r²SCAN gives the (100) surface of CsCuBr3 (cesium copper tribromide) (space group I4/mmm) (thickness t = 7.3 Å) an ionization energy of 6.38 eV.

HISS predicts that a sheet of InSbS3 (space group C2/m) (1 layer) has an ionization energy of 6.52 eV.

HSE06 predicts that an Ag2GeS2Se(110) slab (space group Cmc21) (thickness t = 18.0 Å) has an ionization energy of 6.27 eV.

PBEsol predicts that a MgZn2S2Te(100) slab (space group Imm2) (thickness t = 8.0 Å) has an ionization energy of 5.31 eV.

r²SCAN gives the (001) surface of Bi2O2S (space group Pnnm) (5.7 Å film) an ionization energy of 5.01 eV.

HSE06 gives the (100) surface of FeSeO4 (iron(II) selenate) (space group Pmn21) (thickness t = 11.9 Å) (remark: not the ground state) an ionization energy of 7.18 eV.

r2SCAN+D3(BJ)-ATM predicts that the (100) surface of Sr2Cu2ZnO2S2 (space group I4/mmm) (6.0 Å film) has an ionization energy of 3.77 eV.

HISS+SOC gives the (010) surface of CsSnF3 (space group Pnma) (9.0 Å film) an ionization energy of 6.25 eV.

HSEsol gives a TiVO4(110) slab (space group C2221) (thickness t = 4.6 Å) an ionization energy of 7.31 eV.

HSE06+D3 gives a nanosheet of Sn3S4Se2 (space group R3) (3 layers thick) (remark: doubtful) an ionization energy of 6.56 eV.

LDA predicts that the (110) surface of AgAlO2 (silver aluminate) (space group I-42d) (thickness t = 10.5 Å) has an ionization energy of 6.20 eV.

r2SCAN+D4 predicts that the (100) surface of BaMgO2 (space group P4/nmm) (7.8 Å film) has an ionization energy of 4.10 eV.

GAM gives a RbScTe2(11-20) slab (space group P63/mmc) (thickness t = 8.5 Å) an ionization energy of 4.12 eV.

r²SCAN gives a Na3Ba3As2Bi(10-10) slab (space group P-62m) (thickness t = 21.2 Å) an ionization energy of 2.20 eV.

r²SCAN gives an ordered Ga0.5Al0.5Bi(110) slab (space group I-42d) (thickness t = 4.5 Å) an ionization energy of 4.69 eV.

MS2 gives a tetragonal potassium borohydride(001) slab (thickness t = 9.8 Å) an ionization energy of 7.01 eV.

N12-SX predicts that an ordered Cs0.8K0.2H(11-20) slab (space group R-3m) (thickness t = 4.3 Å) has an ionization energy of 3.60 eV.

HSE06 gives a BaCuMnSe3(110) slab (space group Cmcm) (thickness t = 7.6 Å) an ionization energy of 4.53 eV.

HSE06 predicts that a Pb4SnSSe4(110) slab (space group I4/m) (thickness t = 13.5 Å) has an ionization energy of 4.67 eV.

HISS gives a CaPtH4(100) slab (space group Immm) (thickness t = 11.6 Å) an ionization energy of 6.13 eV.

HSE06 gives a hexagonal gadolinium oxysulfide(11-20) slab (thickness t = 7.6 Å) an ionization energy of 4.97 eV.

HSE06 gives a HgPbO3(11-20) slab (space group R-3) (thickness t = 8.7 Å) an ionization energy of 7.29 eV.

r²SCAN predicts that the (010) surface of Ag3BrI2 (space group Imm2) (20.2 Å film) has an ionization energy of 6.09 eV.

vdW-DF2 gives a nanosheet of Mg2CoBr6 (space group P-31m) (1-layer slab) an ionization energy of 6.28 eV.

HSE06 gives a MgAs2O6(11-20) slab (space group P-31m) (thickness t = 7.2 Å) an ionization energy of 8.85 eV.

HSE06 gives the (11-20) surface of CsRbO (space group R3m) (10.3 Å film) an ionization energy of 2.71 eV.

HISS+SOC predicts that a Cd3S2Te(100) slab (space group Imm2) (thickness t = 4.3 Å) has an ionization energy of 6.57 eV.

PBEsol gives a Ba4Bi2S(110) slab (space group C2/m) (thickness t = 8.9 Å) an ionization energy of 2.91 eV.

PBEsol+D3(BJ) gives the (001) surface of CaZnP (space group C2/m) (6.3 Å film) an ionization energy of 3.14 eV.

Experiment gives SnS (Pnma) an ionisation energy of 4.71 eV (single crystal, 300 K, XPS). r²SCAN gives the (010) surface of SnS (tin monosulfide) (space group P212121) (thickness t = 14.8 Å) an ionization energy of 5.16 eV.

r²SCAN gives the (010) surface of Mg2Cd3Se2Te3 (space group Imm2) (6.7 Å film) an ionization energy of 5.71 eV.

r²SCAN gives a MgPb3S3Se(010) slab (space group Cm) (thickness t = 8.2 Å) an ionization energy of 4.96 eV.